DFT results

cubic double perovskite NbAlSr2O6, Nb-site W (W_Nb) | r2SCAN with HSE06 band edges (remark: further charges may be stable) | (+/0) CTL above the VBM 3.78 eV | (+/0) CTL below the CBM 0.74 eV | (0/-) CTL above the VBM 4.18 eV | (0/-) CTL below the CBM 0.33 eV
Sn2Ga3FeY3 (P-62m, No. 189), recoil-free γ-ray resonance absorption by tin-119 | r²SCAN | Sn Mössbauer ΔE_Q 1.32 mm/s | electric field gradient V_zz at Sn -15.9 ×10²¹ V/m² | η of the EFG at Sn 0.05
UB2O6 (C2/c), at 300 K | r2SCAN+rVV10 | phonon thermal conductivity (κ_ph) 5.4 W m-1 K-1 | polycrystalline lattice thermal conductivity (100 nm grain size) 4.7 W m-1 K-1 | lattice component of thermal diffusivity 2.6 mm²/s | anharmonic linewidth/frequency (heat-capacity-weighted, %) 2.2
NiSe4 (P2_1/c, No. 14) | r2SCAN with spin–orbit coupling | magnetocrystalline anisotropy K 0.054 MJ/m³ | anisotropy energy E_ani 0.036 meV per magnetic atom
iron-hafnium-boron glass (80 at.% Fe, 8 at.% Hf and 12 at.% B) | r²SCAN (remark: a learned potential made the glass; the density missed its lab check) | mean coordination by solid-angle shells 12.230 | mean bond length by solid-angle shells 2.559 Å
CuNa6F12 (R-3, No. 148) | r²SCAN | total magnetic moment per atom 0.26 Bohr magnetons per atom
Zn3YN3 (P6_3/mmc, No. 194) | HSE06 with spin–orbit coupling | a-axis electrical conductivity per relaxation time σ/τ of the undoped material at 900 K 6.1e-05 ×10¹⁸ per Ω m s | conductivity-to-relaxation-time ratio (undoped, c direction, 900 K) 5e-05 ×10¹⁸ per Ω m s
Zn3IrSr (C2/m, No. 12) | r²SCAN | electric field gradient V_zz at Ir -6.27 ×10²¹ V/m² | η of the EFG at Ir 0.55
AuNi3La2Sb4 (P-4m2, No. 115), recoil-free γ-ray resonance absorption by gold-197 | r²SCAN | Au Mössbauer ΔE_Q -0.59 mm/s | electric field gradient V_zz at Au -5.57 ×10²¹ V/m² | η of the EFG at Au 0.00
Au2Ag3Sc4 (P-3m1, No. 164), recoil-free γ-ray resonance absorption by gold-197 | r²SCAN | Au Mössbauer ΔE_Q 1.31 mm/s | electric field gradient V_zz at Au 12.3 ×10²¹ V/m² | η of the EFG at Au 0.00
AuCu3Pd4 (Pmma, No. 51), recoil-free γ-ray resonance absorption by gold-197 | r²SCAN | Au Mössbauer ΔE_Q -0.24 mm/s | electric field gradient V_zz at Au -2.05 ×10²¹ V/m² | η of the EFG at Au 0.75
MnBaAsO6 (P312, No. 149) | r2SCAN+U | 298 K rms displacement ⟨u_c²⟩^(1/2) of barium atoms 0.079 Å | root mean square atomic displacement (Ba, ⊥ c, 298 K) 0.104 Å | 298 K rms displacement ⟨u_c²⟩^(1/2) of manganese atoms 0.083 Å | root mean square atomic displacement (Mn, ⊥ c, 298 K) 0.074 Å | 298 K rms displacement ⟨u_c²⟩^(1/2) of arsenic atoms 0.086 Å | root mean square atomic displacement (As, ⊥ c, 298 K) 0.074 Å
Y2Fe3Si (P63/mmc) | r2SCAN with spin–orbit coupling | magnetocrystalline anisotropy K 0.67 MJ/m³ | anisotropy energy E_ani 0.14 meV per magnetic atom
Ta2FeRh9 (P4/mmm) | r2SCAN with spin–orbit coupling | magnetocrystalline anisotropy K -0.039 MJ/m³ | anisotropy energy E_ani -0.041 meV per magnetic atom
Au2ZnF8 (P2_1/c, No. 14), F-site Cl (Cl_F), lattice site 4e (0.44, 0.7, 0.28), growth environment where the defect forms most readily | r2SCAN with HSE06 band edges | charge-state +1 formation energy (E_F at the VB maximum) 0.02 eV
Ba3MgRuIrO9 (P-3m1) | r2SCAN shifted to the HSE06 gap | direct contribution to the absorption coefficient at 589 nm 8.6 per μm
YCu3O6H6Cl3 (P-3m1, No. 164), at a temperature of 300 K | r²SCAN | median speed of heat-carrying phonons along the lowest-κ direction 2.0 km s⁻¹ | median relaxation time of heat-carrying phonons along the lowest-κ direction 2.7 ps
ZnRuCoY2 (Imm2, No. 44) | r2SCAN with spin–orbit coupling | magnetocrystalline anisotropy K 0.029 MJ/m³ | anisotropy energy E_ani 0.018 meV per magnetic atom
WZn2O4 (C2/c, No. 15), W-site Nb (Nb_W) | r2SCAN with HSE06 band edges | (0/-) CTL above the VBM 0.02 eV | (0/-) CTL below the CBM 1.85 eV
NpOs2 (Fd-3m), 189Os Mössbauer spectrum | r²SCAN | eQV_zz(Os) -17.89 mm/s | electric field gradient V_zz at Os -25.1 ×10²¹ V/m² | η of the EFG at Os 0.00
AuFeO3 (C2/m, No. 12) | r2SCAN+U | electric field gradient V_zz at Au -5.85 ×10²¹ V/m² | η of the EFG at Au 0.60 | absolute value of the nuclear quadrupole coupling constant of gold 77.4 MHz | highest zero-field quadrupole resonance frequency of the Au nuclei 40.9 MHz
Au2BaAs4 (Fddd, No. 70) | r2SCAN+rVV10 | electric field gradient V_zz at Au -63.2 ×10²¹ V/m² | η of the EFG at Au 0.04
Bi2Se3/phosphorene vdW heterojunction | HSE06 with a spin-orbit shift (remark: unreliable, as it has next to no gap) | calculated band gap of phosphorene 1.554 eV | calculated band gap of Bi2Se3 0.792 eV
orthorhombic perovskite TiBaO3, native O interstitial (O_i) | HSE (remark: further charges may be stable; By its imaginary polar vibration the perfect crystal would distort at 0 K, and these numbers are for the undistorted form) | (+/0) CTL above the VBM 0.68 eV | (+/0) CTL below the CBM 3.23 eV | (0/2-) CTL above the VBM 2.83 eV | (0/2-) CTL below the CBM 1.09 eV
AuPdY (I4mm, No. 107), recoil-free γ-ray resonance absorption by gold-197 | r²SCAN | Au Mössbauer ΔE_Q -1.58 mm/s | electric field gradient V_zz at Au -14.9 ×10²¹ V/m² | η of the EFG at Au 0.00
FePt12Cu3 (P4/mmm) | r2SCAN with spin–orbit coupling | iron orbital moment m_orb for S ∥ c 0.060 Bohr magnetons | orbital moment of Fe for a-axis magnetisation 0.054 Bohr magnetons
Lu2Ge2O7 (C2/m, No. 12), hole-type charge carriers | HSE06 with spin–orbit coupling | thermopower at room temperature for a doping level of 1e+18 cm⁻³ 708 μV K⁻¹ | thermopower at room temperature for a doping level of 1e+19 cm⁻³ 509 μV K⁻¹ | thermopower at room temperature for a doping level of 1e+20 cm⁻³ 313 μV K⁻¹ | thermopower at room temperature for a doping level of 1e+21 cm⁻³ 140 μV K⁻¹
Hg3FeO2F6 (R-3m) | HSE | largest sphere-integrated Fe moment magnitude 4.25 Bohr magnetons | largest sphere-integrated O moment magnitude 0.76 Bohr magnetons
BiCs3F7 (Cm, No. 8) | r²SCAN | conduction-band density-of-states effective mass 6.3 mₑ | effective conduction band density of states (300 K) 4e+20 per cm³ | separation between the lowest conduction band and the next one of the same spin 4.91 eV | m_h* 14 mₑ | hole density-of-states effective mass 13 mₑ | VB effective density of states at room temperature 1.2e+21 per cm³
RhFeNi2O6 (R3, No. 146) | r2SCAN+U | 1D u_rms(Ni) at 298 K 0.061 Å | 1D u_rms(Fe) at 298 K 0.065 Å | 1D u_rms(Rh) at 298 K 0.051 Å | 1D u_rms(O) at 298 K 0.071 Å
AlBaF6 (R-3m, No. 166) | r²SCAN | spin-wave stiffness constant D 312 meV Å² | exchange stiffness constant 1.2 pJ/m
TcTaS4 (Pm, No. 6) | r2SCAN+rVV10 shifted to the HSE06 gap | direct contribution to the absorption coefficient at 589 nm 32 per μm